Computed values

We ran r2SCAN meta-GGA on CeV4O12 in I41/acd and found that its enthalpy of formation is -2.71 eV atom⁻¹.